Q: What does DFT-r2SCAN give for orthorhombic In5GaP4Sb2 (space group C222) (uniaxial strain ε = +0.5% along [010])?
A: The lowest Γ-point phonon frequency excluding acoustic modes (imaginary reported as negative) is 46.70 1/cm.

Q: What does DFT-r2SCAN give for tetragonal Sc-Nb-Mn compound ScNb2Mn3 (space group P4/mmm) (under an applied pressure of 2 GPa) (remark: doubtful: the run may have ended in a false, metastable or unconverged electronic or spin state)?
A: The lowest Γ-point phonon frequency excluding acoustic modes (imaginary reported as negative) is 96.66 1/cm.

Q: What does DFT-r2SCAN give for tetragonal Zn2SnSiN4 (space group I-4) (+2% equibiaxial strain in (001), other strain components zero)?
A: The lowest Γ-point phonon frequency excluding acoustic modes (imaginary reported as negative) is 158.7 1/cm, the one-third of the trace of the high-frequency dielectric tensor is 5.851 and the static refractive index n(0) averaged over directions is 2.419.

Q: What does DFT-PBEsol give for monoclinic Sr2LaYAg2Se6 (space group Cm) (with the lattice vectors of Sr2YLuAg2Se6)?
A: The lowest Γ-point phonon frequency excluding acoustic modes (imaginary reported as negative) is 26.70 1/cm.

Q: What does DFT-PBEsol give for Ba2SrCaTe4 (space group P2/m)?
A: The lowest Γ-point phonon frequency excluding acoustic modes (imaginary reported as negative) is 43.96 1/cm, the one-third of the trace of the high-frequency dielectric tensor is 6.474, the average lattice thermal conductivity at 300 K is 3.946 W/m·K, the mean phonon thermal conductivity κ_ph at 300 K, excluding phonon-isotope scattering is 4.007 W/m·K and the static refractive index n(0) averaged over directions is 2.545.

Task: estimate the DFT-PBEsol result for cubic cesium lithium thallium chloride Cs2LiTlCl6 (space group Fm-3m) ((001) biaxial strain, ε = +0.5%).
Answer: lowest Γ-point phonon frequency excluding acoustic modes (imaginary reported as negative) 37.28 1/cm, one-third of the trace of the high-frequency dielectric tensor 3.532 and static refractive index n(0) averaged over directions 1.879

Q: What does DFT-r2SCAN give for K2NiF4-type Ca2SiO4 (space group I4/mmm) ((100) biaxial strain, ε = +1%)?
A: The lowest Γ-point phonon frequency excluding acoustic modes (imaginary reported as negative) is 196.1 1/cm, the one-third of the trace of the high-frequency dielectric tensor is 3.497 and the static refractive index n(0) averaged over directions is 1.870.
Measurements on unstrained Ca2SiO4 (β (larnite), P21/c) find a refractive index of 1.715 (at 589 nm).

Task: estimate the MACE-MPA-0 (machine-learned potential) result for monoclinic scandium hafnium oxide Sc2Hf2O7 (space group C2/m).
Answer: lowest Γ-point phonon frequency excluding acoustic modes (imaginary reported as negative) 57.27 1/cm

Task: estimate the DFT-r2SCAN result for trigonal barium nickel zinc fluoride BaNiZnF6 (space group P312).
Answer: lowest Γ-point phonon frequency excluding acoustic modes (imaginary reported as negative) 70.47 1/cm

Task: estimate the DFT-r2SCAN result for triclinic bismuth oxide Bi4O7 (space group P-1).
Answer: lowest Γ-point phonon frequency excluding acoustic modes (imaginary reported as negative) 51.56 1/cm, one-third of the trace of the high-frequency dielectric tensor 6.093 and static refractive index n(0) averaged over directions 2.468

Task: estimate the DFT-PBEsol result for MoPt2-type WPt2 ((001) biaxial strain, ε = +3%).
Answer: lowest Γ-point phonon frequency excluding acoustic modes (imaginary reported as negative) 95.79 1/cm

Task: estimate the BLYP result for trigonal lithium iridium telluride LiIrTe2 (space group P-3m1) (+6.75% shear, axes [11-20] and [1-100]).
Answer: lowest Γ-point phonon frequency excluding acoustic modes (imaginary reported as negative) 120.3 1/cm

Task: estimate the PET-OMAD-S (machine-learned potential) result for Cs3K2AgSb2 (space group R-3m).
Answer: lowest Γ-point phonon frequency excluding acoustic modes (imaginary reported as negative) 35.71 1/cm

Q: What does r2SCAN+D3(BJ) give for trigonal SnPtS2Se2 (space group P-3m1)?
A: The lowest Γ-point phonon frequency excluding acoustic modes (imaginary reported as negative) is 25.70 1/cm.

Q: What does PET-MAD-S 1.6 (machine-learned potential) give for BeAg2I4 (space group I-42m)?
A: The lowest Γ-point phonon frequency excluding acoustic modes (imaginary reported as negative) is 26.16 1/cm.

Task: estimate the DFT-r2SCAN result for chalcopyrite CuInS2 (space group I-42d) (+2% biaxial strain in the (001) plane).
Answer: lowest Γ-point phonon frequency excluding acoustic modes (imaginary reported as negative) 71.63 1/cm